First-principles data

one F atom + pristine 1L-WSe2 (1H phase, no substrate) by r²SCAN+rVV10 (remark: the atom probably desorbs more easily than it passes) => zero-point correction to the barrier to pass through the sheet from where it lands 0.01 eV